Calculated properties

compound	space group	case	functional	remark	result
indium sulphide	-	Cl_{S} defect (site 3 of 3) in a sheet, 1 in every 12 substituted	r2SCAN+D4	doubtful	net μ_spin per cell 0.330 μB; maximum spin magnetic moment on a single atom 0.069 μB
alpha-vanadia	Pmmn	P_{O} defect (2-fold site), 1 in every 20 substituted	DFT (PBEsol)	-	net μ_spin per cell 3 μB; maximum spin magnetic moment on a single atom 0.597 μB
Ti3InN	R-3m	S substituting for N, 1 in 7	r2SCAN meta-GGA	doubtful: the cells may be in different spin or electronic states, so their differences needn't come from the stated change	net μ_spin per cell 11.09 μB
ordered CdSe0.125Te0.875	P3m1	Cl_{Se} defect, 1 in every 4 substituted	r2SCAN+D4	doubtful: the moment doesn't fit the electron count, so bands are partly filled on this k-mesh	net μ_spin per cell 0.778 μB; maximum spin magnetic moment on a single atom 0.052 μB
Y2InAlN4	Pm	Vac_{Y}^{×} defect (site 1 of 2), 32 atoms/cell	mBEEF	-	net μ_spin per cell 3 μB; maximum spin magnetic moment on a single atom 0.513 μB
magnesium selenide	Pmmn	Ag_{Mg} defect (site 2 of 2), 1 in every 24 substituted	r2SCAN+D3(BJ)	-	net μ_spin per cell 1 μB; maximum spin magnetic moment on a single atom 0.201 μB
alpha-cadmium diphosphide	-	Fe_{P} defect (site 1 of 2), 1 in every 16 substituted	r2SCAN meta-GGA	-	net μ_spin per cell 3 μB; maximum spin magnetic moment on a single atom 2.875 μB
rubidium calcium trichloride	R3c	Vac_{Rb}^{×} defect, 30 atoms/cell	PBEsol+D3	-	net μ_spin per cell 0.935 μB; maximum spin magnetic moment on a single atom 0.149 μB
MnBi2GeS6	R3	Sb_{Bi} defect (site 1 of 2), 1 in every 6 substituted	r2SCAN+rVV10	not the ground state	net μ_spin per cell 15 μB; maximum spin magnetic moment on a single atom 4.351 μB
chromium(V) fluoride	Pbcm	O_{F} defect (site 3 of 4), 1 in every 20 substituted	r2SCAN meta-GGA	-	net μ_spin per cell 3 μB; maximum spin magnetic moment on a single atom 0.881 μB
Ba2Mg2Sb2O	P63/mmc	neutral Ba vacancy (6-fold site), 42-atom cell	DFT (PBEsol)	doubtful: the moment doesn't fit the electron count, so bands are partly filled on this k-mesh	net μ_spin per cell 0.839 μB; maximum spin magnetic moment on a single atom 0.038 μB
Ba2V3O9	P2_1	W_{V} defect (site 2 of 3), 1 in every 6 substituted	DFT (PBEsol)	-	net μ_spin per cell 3 μB; maximum spin magnetic moment on a single atom 1.123 μB
HgRhF6	R-3	Vac_{Hg}^{×} defect, 32 atoms/cell	r2SCAN meta-GGA	-	net μ_spin per cell 6 μB; maximum spin magnetic moment on a single atom 0.913 μB
strontium oxyorthosilicate	P4/ncc	Ga_{Si} defect, 1 in every 4 substituted	r2SCAN+rVV10	-	net μ_spin per cell 1 μB; maximum spin magnetic moment on a single atom 0.228 μB
GaSH	P1	Cd_{Ga} defect (site 2 of 2), 1 in every 8 substituted	LMBJ	-	net μ_spin per cell 1 μB; maximum spin magnetic moment on a single atom 0.175 μB
ordered Cd0.75Zn0.25S	R3m	Zn_{i}^{×} defect, 32 atoms/cell	DFT-LDA	-	net μ_spin per cell 0.000 μB; maximum spin magnetic moment on a single atom 0.000 μB
Sr3GeO5	I4/mcm	B substituting for Ge, 1 in 4	r2SCAN meta-GGA	-	net μ_spin per cell 1 μB; maximum spin magnetic moment on a single atom 0.162 μB
α-nickel(II) molybdate	C2/m	H_{O} defect (site 5 of 5), 1 in every 16 substituted	DFT (PBEsol)	-	net μ_spin per cell 7 μB; maximum spin magnetic moment on a single atom 1.500 μB
hexagonal perovskite barium nickel trioxide	-	Cu_{Ni} defect, 1 in every 6 substituted	HLE17	-	net μ_spin per cell 0.994 μB; maximum spin magnetic moment on a single atom 0.331 μB
α-manganese(II) molybdate	-	Ga_{Mn} defect (site 2 of 2), 1 in every 4 substituted	TASK	not the ground state	net μ_spin per cell 16 μB; maximum spin magnetic moment on a single atom 4.554 μB
Ga9NAs8	P31m	H_{i}^{×} defect, 36 atoms/cell	DFT (PBEsol)	doubtful: the moment doesn't fit the electron count, so bands are partly filled on this k-mesh	net μ_spin per cell 0.750 μB; maximum spin magnetic moment on a single atom 0.083 μB
BeCdZn2S4	Cm	Cl_{S} defect (site 1 of 8), 1 in every 16 substituted	r2SCAN+rVV10	doubtful: the moment doesn't fit the electron count, so bands are partly filled on this k-mesh	net μ_spin per cell 0.778 μB; maximum spin magnetic moment on a single atom 0.081 μB
zinc-blende BeSe	F-43m	Ge substituting for Se, 1 in 27	DFT-LDA	-	net μ_spin per cell 2 μB; maximum spin magnetic moment on a single atom 0.276 μB
Li2MnF5	P-1	Cl_{F} defect (next to 2 Li and 2 Mn), 1 in every 20 substituted	r2SCAN+rVV10	-	net μ_spin per cell 0.000 μB; maximum spin magnetic moment on a single atom 3.380 μB